Computed values

formula & symmetry & theory & result \\
\hline
monoclinic SrCoSeO$_6$ & C2, No. 5 & r2SCAN+U shifted to the HSE06 gap & n at 589 nm along the indicatrix axis 13° from the crystallographic c axis 2.05; 589 nm refractive index along an indicatrix axis inclined at 13° to a 2.32; index of refraction for b-polarized light (589 nm) 2.36 \\
PbBiO2At & I4mm & r2SCAN shifted to the HSE06 gap & refractive index for 589 nm light polarised normal to the c axis 3.04; refractive index along the c axis at 589 nm 2.74 \\
Na2GeOS2 & Cmc21 & r2SCAN shifted to the HSE06 gap & refractive index along the a axis at 589 nm 2.06; index of refraction for b-polarized light (589 nm) 1.86; refractive index along the c axis at 589 nm 1.83 \\
triclinic C$_{15}$H$_{14}$Br$_2$N$_2$O$_3$ & P$\bar{1}$, No. 2 & r2SCAN+rVV10 shifted to the HSE06 gap & real part of the refractive index at 589 nm with the electric field 38° off the b axis 1.54; 589 nm refractive index along an indicatrix axis inclined at 20° to a 1.95; n at 589 nm along the indicatrix axis 31° from the crystallographic c axis 2.30 \\
CaZnGe2N4 & I-4 & r2SCAN shifted to the HSE06 gap & refractive index for 589 nm light polarised normal to the c axis 2.36; refractive index along the c axis at 589 nm 2.32 \\
triclinic Sc(SeO$_3$)(OH) & P$\bar{1}$, No. 2 & r2SCAN shifted to the HSE06 gap & real part of the refractive index at 589 nm with the electric field 23° off the b axis 1.82; n at 589 nm along the indicatrix axis 22° from the crystallographic c axis 1.82; 589 nm refractive index along an indicatrix axis inclined at 3° to a 1.90 \\
rhombohedral YMg$_2$Cr$_3$S$_8$ & R$\bar{3}$m, No. 166 & r2SCAN shifted to the HSE06 gap & refractive index for 589 nm light polarised normal to the c axis 2.70; refractive index along the c axis at 589 nm 2.61 \\
jeppeite (K$_2$Ti$_6$O$_{13}$) & C2/m, No. 12 & r2SCAN shifted to the HSE06 gap & 589 nm refractive index along an indicatrix axis inclined at 3° to a 2.13; index of refraction for b-polarized light (589 nm) 2.14; RI at 589 nm (close to the ab-plane normal) 2.25 \\
hexagonal GdHICl & P6$_3$mc, No. 186 & r2SCAN+rVV10 shifted to the HSE06 gap & refractive index for 589 nm light polarised normal to the c axis 2.18; refractive index along the c axis at 589 nm 2.10 \\
tetragonal K$_2$HgSiTe$_4$ & I$\bar{4}$2m, No. 121 & r2SCAN+rVV10 shifted to the HSE06 gap & refractive index for 589 nm light polarised normal to the c axis 3.14; refractive index along the c axis at 589 nm 3.61 \\
RbAu(N3)4 & C2/c & r2SCAN shifted to the HSE06 gap & n at 589 nm along the indicatrix axis 29° from the crystallographic c axis 1.56; index of refraction for b-polarized light (589 nm) 2.40; 589 nm refractive index along an indicatrix axis inclined at 30° to a 2.54 \\
BaAu2Te2 & Pnma & r2SCAN+rVV10 shifted to the HSE06 gap & refractive index along the a axis at 589 nm 4.50; index of refraction for b-polarized light (589 nm) 3.55; refractive index along the c axis at 589 nm 4.34 \\
YAg2O4 & C2/c & r2SCAN shifted to the HSE06 gap & n at 589 nm along the indicatrix axis 66° from the crystallographic c axis 1.52; 589 nm refractive index along an indicatrix axis inclined at 23° to a 2.58; index of refraction for b-polarized light (589 nm) 2.95 \\
monoclinic C$_4$H$_7$O$_3$N & Pc, No. 7 & r2SCAN+rVV10 shifted to the HSE06 gap & 589 nm refractive index along an indicatrix axis inclined at 21° to a 1.51; index of refraction for b-polarized light (589 nm) 1.54; n at 589 nm along the indicatrix axis 22° from the crystallographic c axis 1.65 \\
CsZnPuSe3 & Cmcm & r2SCAN+rVV10 shifted to the HSE06 gap & refractive index along the a axis at 589 nm 2.48; index of refraction for b-polarized light (589 nm) 2.20; refractive index along the c axis at 589 nm 2.40 \\
trigonal Sr$_3$P$_2$S$_8$ & P$\bar{3}$m1, No. 164 & r2SCAN shifted to the HSE06 gap & refractive index for 589 nm light polarised normal to the c axis 2.29; refractive index along the c axis at 589 nm 2.33 \\
monoclinic SrFeTeO$_6$ & C2, No. 5 & r2SCAN+U shifted to the HSE06 gap & 589 nm refractive index along an indicatrix axis inclined at 9° to a 1.08; RI at 589 nm (close to the ab-plane normal) 1.99; index of refraction for b-polarized light (589 nm) 2.93 \\
orthorhombic C$_4$H$_4$N$_4$O$_2$ & Pccn, No. 56 & r2SCAN+rVV10 shifted to the HSE06 gap & refractive index along the a axis at 589 nm 1.68; index of refraction for b-polarized light (589 nm) 1.76; refractive index along the c axis at 589 nm 2.42 \\
CsSrSbBr6 & P312 & r2SCAN+rVV10 shifted to the HSE06 gap & refractive index for 589 nm light polarised normal to the c axis 1.98; refractive index along the c axis at 589 nm 1.97 \\
orthorhombic AgSbSiO$_5$ & Pnna, No. 52 & r2SCAN shifted to the HSE06 gap & refractive index along the a axis at 589 nm 1.78; index of refraction for b-polarized light (589 nm) 1.77; refractive index along the c axis at 589 nm 1.80 \\
orthorhombic Ce$_2$AcCuN$_4$ & Cmcm, No. 63 & r2SCAN shifted to the HSE06 gap & refractive index along the a axis at 589 nm 3.69; index of refraction for b-polarized light (589 nm) 3.87; refractive index along the c axis at 589 nm 4.02 \\
orthorhombic Bi$_2$O$_2$S & Pnnm, No. 58 & r2SCAN shifted to the HSE06 gap + spin-orbit coupling & refractive index along the a axis at 589 nm 3.72; index of refraction for b-polarized light (589 nm) 3.38; refractive index along the c axis at 589 nm 3.92 \\
KAgBiCl5 & C2/c & r2SCAN+rVV10 shifted to the HSE06 gap & n at 589 nm along the indicatrix axis 16° from the crystallographic c axis 1.94; 589 nm refractive index along an indicatrix axis inclined at 34° to a 1.98; index of refraction for b-polarized light (589 nm) 1.99 \\
tetragonal TlBi$_2$O$_4$Cl & P4/mmm, No. 123 & r2SCAN shifted to the HSE06 gap & refractive index for 589 nm light polarised normal to the c axis 2.43; refractive index along the c axis at 589 nm 2.34 \\